Simulation summary

crystal & case & theory & remark & initial-state zinc 1s core-electron binding energy minus its mean value in the film without defects [eV] & initial-state Zn 1s core-level shift (CLS) from the same atom's binding energy in the pristine structure [eV] \\
\hline
amorphous indium gallium zinc oxide with an atomic ratio of In:Ga:Zn = 2:1:3 & Zn atom (bonded to 4 O; 2.48 Å from the defect) at interstitial H (charge -1; as a hydroxyl; nearest metals Zn at 2.5 Å, Zn at 2.6 Å, In at 2.8 Å, Ga at 3.0 Å and In at 3.2 Å) & r²SCAN & not checked against measurements; a learned potential made the glass; it may ionize in a larger cell; metals trap two of the electrons, and in HSE06 such forms are almost never as stable as charge +1; includes a lasting rearrangement of the glass; without the cell's charged background, about 0.2 eV higher per unit of positive charge; with the core hole its sign may differ & -0.17 & 0.14 \\
amorphous In-Zn oxide (In:Zn = 1:3) & Zn atom (bonded to 5 O; to 4 O without the defect; 2.68 Å from the defect) at interstitial H (charge -1; as a hydroxyl; nearest metals Zn at 2.4 Å, Zn at 2.7 Å, Zn at 2.7 Å, In at 2.8 Å and In at 2.9 Å) & r²SCAN & not checked against measurements; a learned potential made the glass; it may ionize in a larger cell; metals trap two of the electrons, and in HSE06 such forms are almost never as stable as charge +1; includes a lasting rearrangement of the glass; without the cell's charged background, about 0.2 eV higher per unit of positive charge; with the core hole its sign may differ & -0.25 & -0.17 \\
a-GaZnO (Ga:Zn = 1:5) & Zn atom (bonded to 3 O; to 4 O without the defect; 2.74 Å from the defect) at an O vacancy holding one H (charge +1; as H on metal; the missing O was bonded to 1 Ga and 3 Zn; nearest metals Ga at 1.8 Å, Zn at 2.0 Å, Zn at 2.5 Å, Zn at 2.7 Å and Ga at 3.2 Å) & r²SCAN & not checked against measurements; a learned potential made the glass; without the cell's charged background, about 0.2 eV higher per unit of positive charge; with the core hole its sign may differ & 0.49 & 0.71 \\
amorphous In-Ga-Zn oxide (In:Ga:Zn = 4:1:1) & Zn atom (bonded to 4 O; 3.44 Å from the defect) at an O vacancy (charge 0; the missing O was bonded to 3 In; nearest metals In at 1.7 Å, In at 2.1 Å, In at 2.5 Å, In at 3.1 Å and In at 3.1 Å) & r²SCAN & not checked against measurements; a learned potential made the glass; it may ionize in a larger cell; with the core hole its sign may differ & 0.27 & -0.02 \\
a-GaZnO (Ga:Zn = 1:1) & Zn atom (bonded to 4 O; 3.40 Å from the defect) at an O vacancy (charge +2; the missing O was bonded to 2 Ga and 1 Zn; nearest metals Zn at 1.8 Å, Ga at 2.0 Å, Ga at 2.4 Å, Ga at 3.0 Å and Zn at 3.2 Å) & r²SCAN & not checked against measurements; a learned potential made the glass; without the cell's charged background, about 0.2 eV higher per unit of positive charge; with the core hole its sign may differ & 0.31 & 0.14 \\
a-GaZnO (Ga:Zn = 1:2) & Zn atom (with a share of the trapped electrons; neighbours O at 1.88 and 2.01 Å; nearest metal Ga at 2.34 Å; 1.53 Å from the defect) at an O vacancy (charge 0; the missing O was bonded to 2 Ga and 1 Zn; nearest metals Zn at 1.5 Å, Ga at 1.9 Å, Ga at 2.4 Å, Ga at 2.9 Å and Zn at 3.2 Å) & r²SCAN & not checked against measurements; a learned potential made the glass; includes a lasting rearrangement of the glass; with the core hole its sign may differ & 0.84 & 0.64 \\
amorphous indium gallium zinc oxide with an atomic ratio of In:Ga:Zn = 1:1:4 & Zn atom (bonded to 4 O; to 5 O without the defect; 2.18 Å from the defect) at an O vacancy (charge 0; the missing O was bonded to 2 In and 2 Zn; nearest metals In at 1.5 Å, Zn at 1.8 Å, Zn at 2.2 Å, Ga at 3.0 Å and In at 3.1 Å) & r²SCAN & not checked against measurements; a learned potential made the glass; with the core hole its sign may differ & 0.73 & 0.56 \\
amorphous In-Ga-Zn oxide (In:Ga:Zn = 1:3:6) & Zn atom (bonded to 4 O; 3.53 Å from the defect) at an O vacancy (charge 0; the missing O was bonded to 1 Ga and 3 Zn; nearest metals Ga at 1.6 Å, Zn at 1.7 Å, Zn at 1.8 Å, Zn at 2.7 Å and Zn at 3.0 Å) & r²SCAN & not checked against measurements; a learned potential made the glass; with the core hole its sign may differ & 0.08 & 0.02 \\